First-principles data

When Ge2PbC3 (P3m1) (uniaxial strain ∥ [0001]: -0.75%) is calculated with r2SCAN meta-GGA, the mean transverse strain is 0.118 %. We ran GGA-PBE on SnNiAs2 (R3m) (uniaxial strain ∥ [11-20]: -1%) and found that its mean transverse strain is 0.389 %. We ran r2SCAN meta-GGA on SnGeSi (P3m1) (-3% uniaxial strain along [11-20]) and found that its mean transverse strain is 0.638 %. When YLuO3 (R3c) (+0.75% uniaxial strain along [11-20]) is calculated with GGA-PBEsol, the mean transverse strain is -0.262 %. We ran GGA-PBEsol on Al8AsP3Sb4 (R3m) (uniaxial strain ∥ [11-20]: +2%) and found that its mean transverse strain is -0.517 %. We ran GGA-PBE on Sc4GeAlC2 (P-6m2) (uniaxial strain ∥ [0001]: +1.5%) and found that its mean transverse strain is -0.217 %. We ran rVV10 on MoWS2Te2 (P-6m2) (uniaxial strain ∥ [1-100]: -3%) and found that its mean transverse strain is 0.669 %. When TiZrPb2O6 (P4mm) (uniaxial strain ∥ [001]: -3%) is calculated with GGA-PBE, the mean transverse strain is 0.733 %. When In4Cu3Ni5 (P3m1) (uniaxial strain ∥ [0001]: -1%) is calculated with GGA-PBEsol, the mean transverse strain is 0.249 %. We ran GGA-PBEsol on β-Pt2Si (uniaxial strain ∥ [1-100]: +1.5%) and found that its mean transverse strain is -0.665 %. We ran GGA-PBEsol on ZrO2 (P42/nmc) (+3% uniaxial strain along [001]) and found that its mean transverse strain is -0.305 %. We ran GGA-PBE on HfNb4N5 (I4/mmm) (-0.75% uniaxial strain along [001]) and found that its mean transverse strain is 0.112 %. When GaInSc2O6 (R3) (uniaxial strain ∥ [11-20]: +2.4%) is calculated with GGA-PBEsol, the mean transverse strain is -0.780 %. When ZrW2MoN4 (P3m1) (+3% uniaxial strain along [11-20]) is calculated with r2SCAN meta-GGA, the mean transverse strain is -0.739 %. When PtMoS4 (P-3m1) (uniaxial strain ∥ [0001]: +1%) is calculated with PBE+D3(BJ), the mean transverse strain is -0.083 %. We ran GGA-PBE on AlCu (P-6m2) (uniaxial strain ∥ [0001]: -0.75%) and found that its mean transverse strain is 0.207 %.